Computed values

DFT (PBEsol) run on ScInN2, (010) film, about 8 Å thick ({110} on the underlying cubic axes), with Al for the outermost Sc finished: avg. NN distance rNN = 2.107 Å, thickness excluding van der Waals radii = 6.567 Å, first-neighbor distance from a substitutional site to the film's host atoms = 1.954 Å
DFT (r2SCAN) run on orthorhombic GaIn2P3(010) slab (Imm2, no. 44), 18.2 Å film finished: avg. NN distance rNN = 2.430 Å, separation of the film's two opposite outermost atomic planes = 16.52 Å, shortest nearest-neighbor distance = 2.360 Å
DFT (PBE) run on rock-salt SSr(110) slab, 8.6 Å film finished: avg. NN distance rNN = 2.895 Å, separation of the film's two opposite outermost atomic planes = 6.349 Å, shortest nearest-neighbor distance = 2.878 Å
r2SCAN+rVV10 run on monoclinic S4SnZr (P2/m, no. 10), ultrathin sheet, 5 layers finished: avg. NN distance rNN = 2.556 Å, thickness excluding van der Waals radii = 26.62 Å, average spacing between adjacent layers = 5.926 Å
DFT (PBEsol) run on Na2Te (Fm-3m), (110) surface, 10.2 Å film finished: avg. NN distance rNN = 3.070 Å, separation of the film's two opposite outermost atomic planes = 7.606 Å, shortest nearest-neighbor distance = 3.045 Å
DFT (PBE) run on Ti2Nb5 (C2/m), (110) surface, 4.5 Å film finished: avg. NN distance rNN = 2.619 Å, separation of the film's two opposite outermost atomic planes = 3.220 Å, shortest nearest-neighbor distance = 2.589 Å
PBE+D3(BJ) run on SnPt2SSe5 (Cm), sheet, 2 layers finished: avg. NN distance rNN = 2.505 Å, thickness excluding van der Waals radii = 8.508 Å, average spacing between adjacent layers = 5.386 Å
DFT (PBE) run on rhombohedral CGeSeZn(11-20) slab (R3m, no. 160), 3.5 Å film finished: avg. NN distance rNN = 2.023 Å, separation of the film's two opposite outermost atomic planes = 2.635 Å, shortest nearest-neighbor distance = 1.839 Å
DFT (PBEsol) run on orthorhombic O4SnV(100) slab (Cmmm, no. 65), 9.7 Å film finished: avg. NN distance rNN = 1.908 Å, separation of the film's two opposite outermost atomic planes = 9.258 Å, shortest nearest-neighbor distance = 1.783 Å
DFT (PBE) run on rhombohedral CoPd(11-20) slab (R-3m, no. 166), 6.7 Å film finished: avg. NN distance rNN = 2.505 Å, separation of the film's two opposite outermost atomic planes = 5.431 Å, shortest nearest-neighbor distance = 2.354 Å
DFT (PBEsol) run on monoclinic PdPtTe4(010) slab (C2/m, no. 12), 4.0 Å film finished: avg. NN distance rNN = 2.559 Å, separation of the film's two opposite outermost atomic planes = 1.926 Å, shortest nearest-neighbor distance = 2.543 Å
DFT (r2SCAN) run on monoclinic AlO4Ta(100) slab (C2/m, no. 12), 11.6 Å film finished: avg. NN distance rNN = 1.860 Å, separation of the film's two opposite outermost atomic planes = 10.18 Å, shortest nearest-neighbor distance = 1.790 Å
DFT (PBEsol) run on CoPtSi4 (P4/mmm), (101) surface, 6.4 Å film finished: avg. NN distance rNN = 2.308 Å, separation of the film's two opposite outermost atomic planes = 4.622 Å, shortest nearest-neighbor distance = 2.256 Å
PBE+D3(BJ) run on monoclinic InS2Se2Ta (Pm, no. 6), ultrathin sheet, 3 layers finished: avg. NN distance rNN = 2.523 Å, thickness excluding van der Waals radii = 14.81 Å, average spacing between adjacent layers = 5.857 Å
DFT (PBEsol) run on corundum-type Ga2O3(0001) slab, 9.0 Å film finished: avg. NN distance rNN = 1.881 Å, separation of the film's two opposite outermost atomic planes = 6.842 Å, shortest nearest-neighbor distance = 1.782 Å
DFT (r2SCAN) run on rhombohedral As2CdSn(11-20) slab (R-3m, no. 166), 4.0 Å film finished: avg. NN distance rNN = 2.529 Å, separation of the film's two opposite outermost atomic planes = 3.397 Å, shortest nearest-neighbor distance = 2.495 Å
DFT (PBE) run on gray As (R-3m), (11-20) surface, 9.5 Å film finished: avg. NN distance rNN = 2.432 Å, separation of the film's two opposite outermost atomic planes = 7.333 Å, shortest nearest-neighbor distance = 2.360 Å
DFT (PBEsol) run on Au, (111) slab, about 12 Å thick, with Ag for the outermost Au finished: avg. NN distance rNN = 2.872 Å, first-neighbor distance from a substitutional site to the film's host atoms = 2.864 Å
DFT (PBE) run on orthorhombic NiPtV(010) slab (Imm2, no. 44), 3.7 Å film finished: avg. NN distance rNN = 2.423 Å, separation of the film's two opposite outermost atomic planes = 1.861 Å, shortest nearest-neighbor distance = 2.369 Å
rev-vdW-DF2 run on monoclinic NiO6V2 (C2/m, no. 12), ultrathin sheet, 2 layers finished: avg. NN distance rNN = 1.729 Å, thickness excluding van der Waals radii = 13.27 Å, average spacing between adjacent layers = 7.188 Å
DFT (PBEsol) run on trigonal AlCInO(11-20) slab (P3m1, no. 156), 5.1 Å film finished: avg. NN distance rNN = 1.925 Å, separation of the film's two opposite outermost atomic planes = 3.687 Å, shortest nearest-neighbor distance = 1.779 Å
DFT (PBEsol) run on orthorhombic Fe2PdPt(110) slab (Pmmm, no. 47), 6.5 Å film finished: avg. NN distance rNN = 2.596 Å, separation of the film's two opposite outermost atomic planes = 4.365 Å, shortest nearest-neighbor distance = 2.582 Å
DFT (r2SCAN) run on AuCu3-type In3Y(111) slab, 5.3 Å film finished: avg. NN distance rNN = 3.039 Å, separation of the film's two opposite outermost atomic planes = 2.902 Å, shortest nearest-neighbor distance = 3.012 Å
DFT (PBEsol) run on HfNb3Ti2C6 (C2/m), (100) surface, 13.3 Å film finished: avg. NN distance rNN = 2.150 Å, separation of the film's two opposite outermost atomic planes = 11.19 Å, shortest nearest-neighbor distance = 2.075 Å